DFT results

formula	symmetry	case	functional	remark	E_surf [J m⁻²]
Mo2NiP	P21/m	(011) surface, no spin	r²SCAN	-	1.72
RhSm2Ge3	P63/mmc, #194	(10-12) surface	r²SCAN	-	1.30
Co3Fe2Th	Cmmm, #65	(100) surface	r²SCAN	perhaps lowered by a distortion	1.78
InCu2BSe4	I-4, #82	(100) surface	r²SCAN+rVV10	-	0.77
Fe3AuN	Pm-3m	(210) surface	r²SCAN	-	1.83
Zn2Si2As3P	C2, #5	(001) surface	r²SCAN	-	0.88
D024 HfPd3	P63/mmc	(10-11) surface	r²SCAN	-	2.05
Mn2Zr	P63/mmc, #194	(11-22) surface	r²SCAN	-	1.95
MoSc2	Cmcm, #63	(001) surface	r²SCAN	-	0.83
CuRbSe4	P212121, #19	(012) surface	r²SCAN+rVV10	may be polar	0.34
CdKGeAs2	P-1, #2	(010) surface	r²SCAN	-	0.32
CuZr6O	P-1, #2	(1-12) surface	r²SCAN+rVV10	-	1.82
La4Ir2Te	R-3m	(0001) surface	r²SCAN+D4	-	0.35
Ga3Mo(NO2)4(NO3)16	P1	(111) surface	r²SCAN+rVV10	perhaps lowered by a distortion	0.17
Nb2ScSi2	P4/mbm, #127	(210) surface	r²SCAN	-	2.39
Pd2Ca2Sb	C2/c, #15	(010) surface	r²SCAN	-	0.86
In7Te10	R32, #155	(02-21) surface	r²SCAN	-	0.29
Rh7BiBa8F40	P-1, #2	(110) surface	r²SCAN	perhaps lowered by a distortion	0.62
double perovskite strontium zinc tungstate	P21/c, #14	(011) surface	r²SCAN	-	1.08
GdRu4Sn4Sb2	I-42m	(112) surface	r²SCAN	-	1.34
MoNb2Hf	Fm-3m, #225	(100) surface	r²SCAN	-	2.31
weberite-type calcium pyroantimonate	-	(001) surface	r²SCAN	perhaps lowered by a distortion	1.66
Sc3Pa5	P4/mmm, #123	(104) surface	r²SCAN	-	1.43
WNbB	Cmcm, #63	(101) surface	r²SCAN	-	3.30
Y4SiS3	I4/mmm, #139	(100) surface	r²SCAN+rVV10	-	0.89
B2 RhY	-	(110) surface	LDA	-	1.53
Cu2In2SeS3	C2	(30-1) surface	r²SCAN+rVV10	-	0.67
Co2P2O7	P21/c	(011) surface	r²SCAN+U+rVV10	perhaps lowered by a distortion	0.88
AuBe5-type ZrNi5	F-43m	(110) surface	r²SCAN	-	2.38
BaCuO2 (barium cuprate)	Cmcm, #63	(130) surface	r²SCAN	-	0.71
Nb4TiC4	I4/m, #87	(310) surface	PBEsol	-	2.19
SnTb4Se3	I4/mmm, #139	(100) surface	r²SCAN+rVV10	-	0.74